Calculated properties

We ran HSE06 on r2SCAN geometries on an O atom (bonded to 1 In, 1 Ga and 1 Zn; to 1 In, 1 Ga and 2 Zn without the defect; 2.62 Å from the defect) at an O vacancy holding one H (charge -1; as H on metal; the missing O was bonded to 3 In and 1 Zn; nearest metals In at 2.1 Å, Zn at 2.3 Å, In at 2.4 Å, In at 2.4 Å and In at 3.1 Å) in non-crystalline In–Ga–Zn oxide with [In]:[Ga]:[Zn] = 1:3:6 (remark: such values missed their lab check; a learned potential made the glass; it may ionize in a larger cell; metals trap two of the electrons, and in HSE06 such forms are almost never as stable as charge +1) and found that its ¹⁷O C_Q is 3.91 MHz.
We ran LAK on r2SCAN geometries on an O atom (bonded to 1 In and 3 Ga; 3.22 Å from the defect) at interstitial H (charge -1; as H on metal; nearest metals Ga at 1.6 Å, Ga at 2.0 Å, Ga at 2.9 Å, Ga at 3.0 Å and In at 3.1 Å) in amorphous In-Ga oxide (In:Ga = 1:2) (remark: such values missed their lab check; a learned potential made the glass; usually not the lowest form at this charge; the sign means little, as η is near 1) and found that its ¹⁷O C_Q is 3.02 MHz.
When an O atom (bonded to 1 Ga and 2 Zn at 1.81 to 2.03 Å) in amorphous Ga-Zn-O with Ga:Zn = 2:1 (quenched sample no. 6, free of defects) is calculated with HSE06 on r2SCAN geometries (remark: such values missed their lab check; a learned potential made the glass), the ¹⁷O C_Q is 4.12 MHz.
When an O atom (bonded to 1 Ga and 3 Zn; 2.79 Å from the defect) at an O vacancy with one H 2.2 Å away (charge -1; as H on metal; the missing O was bonded to 2 Ga and 1 Zn; the metals nearest to the vacant site are Ga at 1.6 Å, Ga at 1.6 Å, Zn at 2.1 Å, Ga at 3.2 Å and Zn at 3.4 Å) in amorphous phase of InGaZnO4 (3 K/ps quench) is calculated with r2SCAN (remark: such values missed their lab check; a learned potential made the glass; metals trap two of the electrons, and in HSE06 such forms are almost never as stable as charge +1), the ¹⁷O C_Q is 2.24 MHz and the asymmetry ηQ of the quadrupole coupling tensor is 0.88.
When an O atom (bonded to 3 In and 1 Zn; 3.20 Å from the defect) at interstitial H (charge -1; as H on metal; nearest metals Zn at 1.7 Å, In at 1.9 Å, In at 3.1 Å, Zn at 3.2 Å and In at 3.2 Å) in amorphous In-Ga-Zn oxide (In:Ga:Zn = 4:1:1) is calculated with LAK on r2SCAN geometries (remark: such values missed their lab check; a learned potential made the glass; usually not the lowest form at this charge), the ¹⁷O C_Q is 2.14 MHz.
We ran r2SCAN on an O atom (bonded to 4 Ga; 3.44 Å from the defect) at interstitial H (charge -1; as a hydroxyl; nearest metals Ga at 2.4 Å, Ga at 2.5 Å, Ga at 2.5 Å, Ga at 2.7 Å and Ga at 2.8 Å) in amorphous In-Ga oxide (In:Ga = 1:5) (remark: such values missed their lab check; a learned potential made the glass; metals trap two of the electrons, and in HSE06 such forms are almost never as stable as charge +1) and found that its ¹⁷O C_Q is -2.82 MHz and its asymmetry ηQ of the quadrupole coupling tensor is 0.32.
When an O atom (bonded to 3 In; 2.78 Å from the defect) at interstitial H (charge +1; as a hydroxyl; nearest metals In at 2.5 Å, In at 2.6 Å, In at 2.7 Å, In at 2.8 Å and In at 2.9 Å) in amorphous-phase In2O3 is calculated with HSE06 on r2SCAN geometries (remark: such values missed their lab check; a learned potential made the glass; the sign means little, as η is near 1), the ¹⁷O C_Q is 5.12 MHz.
When an O atom (bonded to 2 In and 2 Zn; 3.50 Å from the defect) at an O vacancy holding two H (charge +2; as one H on metal and a hydroxyl; the missing O was bonded to 1 In and 2 Zn; nearest metals Zn at 1.7 Å, In at 2.1 Å, Zn at 2.5 Å, In at 3.4 Å and In at 3.5 Å) in amorphous In-Zn-O with In:Zn = 2:1 is calculated with r2SCAN (remark: such values missed their lab check; a learned potential made the glass), the ¹⁷O C_Q is -3.13 MHz and the asymmetry ηQ of the quadrupole coupling tensor is 0.56.
We ran HSE06 on r2SCAN geometries on an O atom (bonded to 3 Ga; 2.98 Å from the defect) at an O vacancy (charge 0; the missing O was bonded to 3 Ga; nearest metals Ga at 1.4 Å, Ga at 1.7 Å, Ga at 2.3 Å, Ga at 3.0 Å and Ga at 3.6 Å) in amorphous Ga2O3 (remark: such values missed their lab check; a learned potential made the glass) and found that its ¹⁷O C_Q is 4.54 MHz.
We ran r2SCAN on an O atom (bonded to 3 In and 1 Ga at 2.07 to 2.26 Å) in amorphous In-Ga-O with In:Ga = 2:1 (quenched sample no. 5, free of defects) (remark: such values missed their lab check; a learned potential made the glass) and found that its ¹⁷O C_Q is 2.73 MHz and its asymmetry ηQ of the quadrupole coupling tensor is 0.65.
We ran HSE06 on r2SCAN geometries on an O atom (bonded to 2 In and 2 Zn; to 2 In and 1 Zn without the defect; 3.84 Å from the defect) at interstitial H (charge -1; as H on metal; nearest metals In at 1.8 Å, Zn at 1.9 Å, Ga at 2.7 Å, Zn at 2.8 Å and In at 3.6 Å) in non-crystalline In–Ga–Zn oxide with [In]:[Ga]:[Zn] = 2:1:2 (remark: such values missed their lab check; a learned potential made the glass; usually not the lowest form at this charge; includes a lasting rearrangement of the glass) and found that its ¹⁷O C_Q is 3.38 MHz.
When an O atom (bonded to 1 In and 2 Ga; 2.97 Å from the defect) at an O vacancy (charge 0; the missing O was bonded to 1 In, 1 Ga and 1 Zn; nearest metals Ga at 1.7 Å, Zn at 1.7 Å, In at 2.9 Å, Ga at 3.1 Å and Ga at 3.2 Å) in non-crystalline In–Ga–Zn oxide with [In]:[Ga]:[Zn] = 1:2:1 is calculated with HSE06 on r2SCAN geometries (remark: such values missed their lab check; a learned potential made the glass; includes a lasting rearrangement of the glass), the ¹⁷O C_Q is 6.29 MHz.
When an O atom (bonded to 3 In and 1 Ga at 1.83 to 2.55 Å) in amorphous In-Ga-O with In:Ga = 3:1 (quenched sample no. 7, free of defects) is calculated with r2SCAN (remark: such values missed their lab check; a learned potential made the glass), the ¹⁷O C_Q is 2.78 MHz and the asymmetry ηQ of the quadrupole coupling tensor is 0.58.
When an O atom (bonded to 2 In and 1 Zn; 3.97 Å from the defect) at an O vacancy holding two H (charge +2; as one H on metal and a hydroxyl; the missing O was bonded to 1 In and 2 Ga; nearest metals Ga at 1.9 Å, In at 1.9 Å, Ga at 3.1 Å, Ga at 3.2 Å and Ga at 3.6 Å) in non-crystalline In–Ga–Zn oxide with [In]:[Ga]:[Zn] = 2:3:1 is calculated with r2SCAN (remark: such values missed their lab check; a learned potential made the glass; includes a lasting rearrangement of the glass), the ¹⁷O C_Q is 4.88 MHz and the asymmetry ηQ of the quadrupole coupling tensor is 0.71.
When an O atom (bonded to 3 Ga; 3.20 Å from the defect) at interstitial H (charge +1; as a hydroxyl; nearest metals Ga at 2.5 Å, Ga at 2.6 Å, Ga at 2.6 Å, Ga at 2.7 Å and Ga at 3.3 Å) in amorphous Ga-Zn-O with Ga:Zn = 5:1 is calculated with r2SCAN (remark: such values missed their lab check; a learned potential made the glass; includes a lasting rearrangement of the glass), the ¹⁷O C_Q is 6.24 MHz and the asymmetry ηQ of the quadrupole coupling tensor is 0.11.
When an O atom (bonded to 4 In at 2.15 to 2.48 Å) in amorphous In-Zn-O with In:Zn = 5:1 (quenched sample no. 5, free of defects) is calculated with r2SCAN (remark: such values missed their lab check; a learned potential made the glass; the sign means little, as η is near 1), the ¹⁷O C_Q is 1.69 MHz and the asymmetry ηQ of the quadrupole coupling tensor is 0.94.
When an O atom (bonded to 1 In and 2 Zn; to 2 In and 2 Zn without the defect; 3.64 Å from the defect) at an O vacancy holding one H (charge -1; as H on metal; the missing O was bonded to 3 In and 1 Zn; nearest metals Zn at 1.7 Å, In at 1.9 Å, In at 2.7 Å, Zn at 3.1 Å and In at 3.2 Å) in non-crystalline In–Ga–Zn oxide with [In]:[Ga]:[Zn] = 5:1:6 is calculated with r2SCAN (remark: such values missed their lab check; a learned potential made the glass; metals trap two of the electrons, and in HSE06 such forms are almost never as stable as charge +1), the ¹⁷O C_Q is 4.07 MHz and the asymmetry ηQ of the quadrupole coupling tensor is 0.59.
We ran HSE06 on r2SCAN geometries on an O atom (bonded to 3 Zn at 1.86 to 1.91 Å) in amorphous Ga-Zn oxide (Ga:Zn = 1:2) (defect-free, quenched sample 6) (remark: such values missed their lab check; a learned potential made the glass) and found that its ¹⁷O C_Q is 4.26 MHz.
We ran LAK on r2SCAN geometries on an O atom (bonded to 1 In and 3 Zn; 3.60 Å from the defect) at an O vacancy with one H 4.0 Å away (charge -1; as H on metal; the missing O was bonded to 2 In and 2 Zn; the metals nearest to the vacant site are Ga at 1.6 Å, In at 1.6 Å, Zn at 2.1 Å, Ga at 3.2 Å and Zn at 3.4 Å) in amorphous In-Ga-Zn oxide (In:Ga:Zn = 3:1:1) (remark: such values missed their lab check; a learned potential made the glass; it may ionize in a larger cell; metals trap two of the electrons, and in HSE06 such forms are almost never as stable as charge +1; the sign means little, as η is near 1) and found that its ¹⁷O C_Q is 0.93 MHz.
We ran HSE06 on r2SCAN geometries on an O atom (bonded to 1 In and 2 Ga; 3.21 Å from the defect) at an O vacancy (charge 0; the missing O was bonded to 1 In and 2 Zn; nearest metals Zn at 1.7 Å, Zn at 1.8 Å, In at 1.8 Å, In at 3.2 Å and Ga at 3.5 Å) in non-crystalline In–Ga–Zn oxide with [In]:[Ga]:[Zn] = 3:1:2 (remark: such values missed their lab check; a learned potential made the glass) and found that its ¹⁷O C_Q is 5.45 MHz.
We ran HSE06 on r2SCAN geometries on an O atom (bonded to 4 Zn at 1.92 to 2.07 Å) in amorphous Ga-Zn-O with Ga:Zn = 1:5 (quenched sample no. 6, free of defects) (remark: such values missed their lab check; a learned potential made the glass) and found that its ¹⁷O C_Q is 2.92 MHz.
We ran r2SCAN on an O atom (bonded to 2 In and 2 Ga at 1.94 to 2.29 Å) in non-crystalline In–Ga–Zn oxide with [In]:[Ga]:[Zn] = 3:2:1 (quenched sample no. 7, free of defects) (remark: such values missed their lab check; a learned potential made the glass) and found that its ¹⁷O C_Q is -2.89 MHz and its asymmetry ηQ of the quadrupole coupling tensor is 0.50.
We ran HSE06 on r2SCAN geometries on an O atom (bonded to 4 In at 2.10 to 2.26 Å) in non-crystalline In–Ga–Zn oxide with [In]:[Ga]:[Zn] = 10:1:1 (quenched sample no. 7, free of defects) (remark: such values missed their lab check; a learned potential made the glass) and found that its ¹⁷O C_Q is -3.09 MHz.
When an O atom (bonded to 1 In and 2 Ga; 3.69 Å from the defect) at interstitial H (charge +1; as a hydroxyl; nearest metals Ga at 2.3 Å, Ga at 2.4 Å, Ga at 2.7 Å, Ga at 2.8 Å and In at 2.9 Å) in amorphous In-Ga-O with In:Ga = 1:1 is calculated with r2SCAN (remark: such values missed their lab check; a learned potential made the glass), the ¹⁷O C_Q is 5.39 MHz and the asymmetry ηQ of the quadrupole coupling tensor is 0.36.